First-principles data

* AgAsO2 (space group C2): Boltzmann equation in the hybrid HSE06 average phonon linewidth as a percentage of frequency at 300 K from a BTE calculation at the HSE06 level 12.69 %
* B2F4 (space group P21/c): the Bethe-Salpeter equation for an X-ray absorption spectrum (on r2SCAN's bands) B K-edge XANES first-peak cross section (BSE) 8.90 Mb
* Dy2Fe15Co2C (space group C2/m), (001) surface: r2SCAN surface energy 1.94 J m⁻²
* PbTe3 (space group P21/m): r2SCAN+rVV10 density ρ 6.86 g/cc, decomposition energy ΔE_d (compound minus competing phases) 99 meV per atom, E_coh per atom 2.80 eV/atom
* ScHfRu2 (space group Fm-3m): Meep, on r2SCAN dense L/S contrast of the mask 90.6 %, mask-induced best-focus difference between two pitches 9.9 nm
* AuGaTeSe (space group Cc): r2SCAN+rVV10 bulk modulus K 32 GPa
* Sn6SiO8 (space group P63mc): HSE06 theoretical band-gap energy 2.54 eV
* Cu2MgSnS4 (space group I-42m): r2SCAN+rVV10 total magnetic moment per atom 0.00 μB per atom
* Tl3SbBr6 (space group P21/c): r2SCAN with independent particles and HSE06's gap variation of the optical absorption onset with polarisation 0.31 eV, high-frequency dielectric constant ε_∞ in the independent-particle approximation 5.23, theoretical maximum solar cell efficiency for a film 500 nm thick 12.9 %, α(589 nm) 0.00 per μm
* MgSnP2 (space group I-42d): Boltzmann equation in r2SCAN+rVV10 lattice thermal conductivity anisotropy ratio κ_max/κ_min at 300 K (BTE, r2SCAN) 1.14, minimum over directions of the lattice thermal conductivity κ_l at 300 K from r2SCAN Boltzmann transport 17.92 W/(m K), mean phonon Γ/ω (r2SCAN+vdW, 300 K) 0.8 %, direction-averaged lattice contribution to the thermal conductivity at 300 K from Boltzmann transport theory at the r2SCAN level 18.73 W/(m K)
* Na2HgPb (space group Cmcm): r2SCAN bandwidth of hyperbolic dispersion 0.00 eV, C*_ab 4, CIE L* 84, CIELAB red–green component 1, CIELAB yellow-blue coordinate b* 4, plasma energy (minimum over polarisation directions) 1.16 eV
* Sm (space group Fm-3m), (100) surface: r2SCAN surface energy 0.92 J m⁻²
* NaSbTe2 (space group R-3m): Boltzmann equation in the hybrid HSE06 average phonon linewidth as a percentage of frequency at 300 K from a BTE calculation at the HSE06 level 19.36 %
* AlGeO3 (space group P-31m): HSE06 theoretical band-gap energy 3.92 eV
* Ca3Sn2O7 (space group Cmc21): r2SCAN+rVV10 shear modulus of elasticity 71 GPa, Young's modulus 185 GPa
* CdZnPb2As4 (space group I-4): r2SCAN+rVV10 volume 27.9 Å3/atom
* Fe2Si (space group P-3m1): r2SCAN+rVV10, with independent particles imaginary part of the film's refractive index at 365 nm 2.67, film n at 365 nm 2.34
* LiPd3In4 (space group R-3m): anisotropic Eliashberg theory in r2SCAN anisotropic Eliashberg T_c (r2SCAN) 1.0 K
* GaSbO4 (space group Cmmm): r2SCAN shear modulus of elasticity 110 GPa, Young's modulus 281 GPa
* Ba3SbBO3 (space group P63/mmc): DD-r2SCANH with spin-orbit coupling DD-r2SCANH minimum direct gap minus fundamental gap 0.02 eV
* AcIr2In2 (space group I4/mmm), (110)-oriented surface: r2SCAN+rVV10 surface energy 1.40 J m⁻²
* CsTlSiS3 (space group C2/m), gap: HSE06: the Bethe-Salpeter equation (on r2SCAN's bands, from HSE06's gap) first bright exciton energy (based on the HSE06 gap) 3.22 eV
* Tl2Cu2SnS4 (space group Ibam): Boltzmann equation in r2SCAN+rVV10 r2SCAN BTE mode-averaged phonon linewidth normalized by frequency at 300 K 49.92 %
* Ba2AlGe2 (space group Ibam): r2SCAN volume 32.2 Å3/atom